InGa4AlSb6 [P3m1, no. 156] (uniaxial [11-20] strain of -4.5%, laterally clamped) was studied in SOGGA, where its calculated E_g equals 0.00 eV.